Computed values

gallium(III) nitride, molybdenum interstitial defect (Mo_i), charge +2, spin 1, about Cs symmetry, nucleus: Ga with 4 N at 1.91 to 1.99 Å, 3.87 Å from the atom with the most spin, mean of 2 alike
functional: PBEsol on HSE06 geometries
CQ(⁶⁹Ga): 19.0 MHz
N↑ − N↓ in the atom's Voronoi cell: 0.002 electrons

theta-Al2O3 in C2/m, Hf on Al's site next to Mg on Al's site, charge -1, spin 1/2, on the Al site with 6 O at a mean 1.93 Å and the Al site with 6 O at a mean 1.93 Å, about C1 symmetry, nucleus: Hf with 6 O at 2.05 to 2.26 Å, part of the defect and with the most spin
functional: HSE06
N↑ − N↓ in the atom's Voronoi cell: 0.416 electrons
PAW-sphere s spin population of the atom: 0.008 electrons
p-projected spin magnetization within the atom's PAW sphere: 0.006 electrons
d-orbital spin population in the atom's PAW sphere: 0.326 electrons

the reaction Si2H6* + F* → SiH3SiH2* + HF* on Si-terminated tetragonal MoSi2(112) precovered with 14.5 F per nm², 1.24 nm² cell
functional: RPBE//rev-vdW-DF2
remark: the layer has a lower arrangement that the search missed; the barrier may be too high, as the path starts above the reactants' lowest state; the surface itself rearranges; the layer rearranges into a higher form than its reference, and a lower one may exist; may include a further rebuilding of the surface
ETS(covered) − ETS(clean), both relative to the gas phase: 2.29 eV

Bi single atom on a free-standing 1H-MoTe2 monolayer with a single O-for-Te substitution in the top Te layer, where it lands from below
functional: r2SCAN+rVV10
Bi Bader charge: 0.08 e
Hirshfeld magnetic moment of Bi: 2.38 Bohr magnetons
total spin magnetic moment: 3 Bohr magnetons
shortest Bi–Te interatomic distance: 3.58 angstrom

hydroxylated monoclinic HfO2(-111), with 2.3 terminal OH and 2.3 bridging OH per nm², reaction O-H* + Mn(EtCp)2 → O-Mn(EtCp)* + EtCpH (first ligand exchange), 1.31 nm² cell
functional: r2SCAN+rVV10
remark: not checked against measurements; a bond of the adsorbed molecule has already changed; the gas's spin state is unsure
ΔE_ads before reaction (negative if bound): -1.70 eV

amorphous In-Ga oxide (In:Ga = 1:2), O atom (bonded to 2 In and 1 Ga; 3.94 Å from the defect) at interstitial H (charge -1; as H on metal; nearest metals In at 1.9 Å, In at 2.0 Å, Ga at 3.2 Å, Ga at 3.2 Å and In at 3.5 Å)
functional: r2SCAN
remark: such values missed their lab check; a learned potential made the glass; usually not the lowest form at this charge; includes a lasting rearrangement of the glass
C_Q (e²qQ/h) of ¹⁷O: 5.64 MHz
EFG asymmetry parameter η: 0.25

interstitial O near the interface of amorphous ZrO2 on amorphous Al2O3, 5.3 Å into the amorphous ZrO2 from interface 1, bonded to 3 Zr at charge +2, bonded to 3 Zr at charge -2
functional: HSE06
remark: one site in one model; its depth differs with its charge; this method missed its lab check
Fermi-contact term A_iso for O-17, atom of highest spin density, q = -1: -54.6 MHz

the reaction Rh(CH2CHCHCH2)(Cp)* → Rh(cyclo[CCHCHCHCH])(CH2CHCHCH2)* + H* on Rh(111) precovered with 7.6 CO per nm², 1.57 nm² cell
functional: optB88-vdW//rev-vdW-DF2
remark: the same calculation in rev-vdW-DF2 missed its lab check on clean surfaces' barriers; the barrier may be too low, as DFT didn't follow the whole path
energy of the activated complex relative to the reactant in the gas phase: -1.68 eV
ETS(covered) − ETS(clean), both relative to the gas phase: 0.54 eV

hafnium mononitride in No. 225, substitutional Ge on the Hf site at the coherent (111) twin boundary with the mirror plane on the cation layer
functional: RPBE on r2SCAN geometries
remark: not checked against measurements; the reference site may not be converged
E_seg at the site nearest the fault plane, negative for binding: -0.090 eV

unsupported 6-cation-layer ZrO2 (110) slab cleaved from the centrosymmetric orthorhombic Pbcn phase, indexed on a 5.0 × 5.6 × 5.2 Å cell, bare, held to its symmetry
functional: one-shot HSE06 on r2SCAN+rVV10 orbitals and geometries
remark: not checked against measurements; the Pbcn crystal isn't quite a minimum; keeps its phase only while its symmetry is held; the k-mesh can miss a band edge
electron affinity E_vac − EC (bulk EC, avg. of both faces): 0.99 eV

amorphous HfO2 film on amorphous InGaZn4O7, added F atom (bonded to 3 Hf at 2.17 to 2.37 Å; 1.8 Å into the amorphous HfO2 from the interface) at an O vacancy with added F (charge +1; 1.8 Å into the amorphous HfO2 from the interface) in a stack
functional: HSE06
remark: one small model of the interface
fluorine partial atomic charge (IAO scheme, ground state): -0.48 e

underdense amorphous InGaZnO4 of density 5.24 g/cm³, O atom (bonded to 1 In, 1 Ga and 1 Zn; 2.90 Å from the defect) at an O vacancy with one H 2.8 Å away (charge -1; as H on metal; the missing O was bonded to 2 Ga and 2 Zn; the metals nearest to the vacant site are Ga at 1.5 Å, Ga at 1.6 Å, Zn at 2.5 Å, Zn at 2.8 Å and Ga at 3.6 Å)
functional: r2SCAN
remark: such values missed their lab check; a learned potential made the glass; metals trap two of the electrons, and in HSE06 such forms are almost never as stable as charge +1
C_Q (e²qQ/h) of ¹⁷O: 4.00 MHz
EFG asymmetry parameter η: 0.26

amorphous Ga2O3, O atom (bonded to 3 Ga; 2.91 Å from the defect) (the lower in coupling of 2 such) at interstitial H (charge -1; as H on metal; nearest metals Ga at 1.5 Å, Ga at 2.5 Å, Ga at 2.8 Å, Ga at 3.2 Å and Ga at 3.4 Å)
functional: r2SCAN
remark: such values missed their lab check; a learned potential made the glass; usually not the lowest form at this charge
C_Q (e²qQ/h) of ¹⁷O: 5.24 MHz
EFG asymmetry parameter η: 0.32

amorphous In-Ga-Zn oxide (In:Ga:Zn = 10:1:1), O atom (bonded to 1 In, 1 Ga and 1 Zn; to 2 In, 1 Ga and 1 Zn without the defect; 3.60 Å from the defect) at an O vacancy holding one H (charge +1; as H on metal; the missing O was bonded to 2 In and 1 Ga; nearest metals Ga at 2.0 Å, In at 2.3 Å, In at 2.7 Å, Zn at 3.7 Å and Ga at 3.8 Å)
functional: LAK on r2SCAN geometries
remark: such values missed their lab check; a learned potential made the glass
C_Q (e²qQ/h) of ¹⁷O: 4.43 MHz

wurtzite AlN in P63mc, C on N's site next to Zn on Al's site, in its lowest form at each charge
functional: HSE06
remark: not checked against measurements
V_rel (q = -1, EF = VBM): 7.6 Å³
relaxation volume (charge state -1, electron reservoir at the CBM): 0.6 Å³
dΔE_f/dε for (001) in-plane biaxial strain (positive in tension), q = -1, εF = 0 at the VBM: -317 meV/%
linear coefficient of E_f(ε) for uniaxial stress in the [100] direction, ε > 0 in tension, charge state -1, εF at the VBM: -112 meV/%

HfSiO4 in I41/amd, Ba on Si's site
functional: HSE06
remark: the host's gap may be too narrow
ε(+3/+1) − Ev: 0.99 eV
Ec − ε(+3/+1): 6.26 eV
ε(+1/0) − Ev: 1.61 eV
donor ionization energy (+1/0): 5.63 eV
ε(0/−2) − Ev: 3.07 eV
Ec − ε(0/−2): 4.17 eV

ScAl in No. 221, vacancy-assisted osmium migration, on Al's site, paired with a vacancy of Al, rich limits set by the pure elements or spontaneous vacancies, ignoring other compounds
functional: PBEsol on r2SCAN geometries
remark: the same calculation in r2SCAN missed its lab check; diffusion in real samples may be far faster
Ea for diffusion, equilibrium cv, Sc-rich: 3.29 eV
Ea for diffusion, equilibrium cv, Al-rich: 4.23 eV

Al(CH3)2Cp adsorbed on Al-terminated NiAl(100)
functional: optB88-vdW//rev-vdW-DF2
remark: the same calculation in rev-vdW-DF2 missed its lab check; an adsorbate's ring lies on the surface, and has nearly left its metal
formation energy (against Al(CH3)2Cp(g)): -2.79 eV
formation energy relative to Al(s), CH4(g) and H2(g): 4.06 eV

amorphous Si3N4 with 4.3 NH2/nm² and 4.3 NH/nm², band of the symmetric C-H stretch of CH3 bonded to N (mixed with the C-H stretch of CH3 bonded to N; the lower in wavenumber of 2 such; 4 modes per cell) at the reacting site after the step N-H* + Hf(NMe2)4 → N-Hf(NMe2)3* + HNMe2, 1.2 nm² cell
functional: rev-vdW-DF2
remark: one small patch, and a learned potential made the glass; the product may have lower forms
average interatomic distance in the bonds that stretch: 1.112 angstrom

N vacancy near the interface of SiO2 on the polar faces of Al0.25Ga0.75N, 3.9 Å into the Al0.25Ga0.75N from interface 1, the metal face, (0001), of Al0.25Ga0.75N against SiO2, at a site bonded to 2 Al + 2 Ga
functional: r2SCAN
remark: one site in one model; includes a wider rearrangement of the stack; not converged with the cell's size; an unsure charge correction; the same calculation in HSE06 missed its lab check
thermodynamic charge-state transition energy (+3/+1) from the valence band top of Al0.25Ga0.75N: 0.07 eV

In-Ga-Zn oxide (amorphous, 3:1:1 metal atomic ratio), O atom (bonded to 2 In and 2 Ga; 3.96 Å from the defect) at interstitial H (charge -1; as a hydroxyl; nearest metals Zn at 2.6 Å, In at 2.9 Å, In at 2.9 Å, Ga at 3.0 Å and In at 3.1 Å)
functional: LAK on r2SCAN geometries
remark: such values missed their lab check; a learned potential made the glass; it may ionize in a larger cell; metals trap two of the electrons, and in HSE06 such forms are almost never as stable as charge +1
C_Q (e²qQ/h) of ¹⁷O: 1.59 MHz

polar Pca2_1 Hf0.5Zr0.5O2(111) slab between the (0001) faces of two ruthenium electrodes shorted together, 6 cation planes thick, ordered alloy, hcp Ru strained to fit the film, single domain, polarization counted from cubic fluorite, with Ga in place of all the outermost cations and 1/2 O removed for each outermost cation at its top interface, polarized away from the top interface, at the interface that the polarization points toward
functional: r2SCAN+rVV10
remark: not checked against measurements
areal number density of film Hf to electrode Ru contacts: 13.3 per nm²
shortest Hf(film)–Ru(electrode) distance: 3.00 angstrom
average Hf(film)–Ru(electrode) contact distance: 3.31 angstrom

non-crystalline In-Zn oxide of metal composition In:Zn = 1:2, O atom (bonded to 3 In and 1 Zn at 2.04 to 2.29 Å), defect-free, quenched sample 3
functional: r2SCAN with semicore states
remark: such values missed their lab check; a learned potential made the glass
C_Q (e²qQ/h) of ¹⁷O: 2.62 MHz

gas-phase abstraction Rh(MeCp)(chd) + OH → Rh(cyclo[C(CH2)CHCHCHCH])(chd) + H2O, chd: 1,3-cyclohexadiene
functional: PW6B95-D3(BJ)//ωB97X-D3(BJ)
remark: the same calculation in ωB97M-V missed its lab check on transition metals' reaction enthalpies
reaction enthalpy ΔHr (298 K): -113.3 kJ mol⁻¹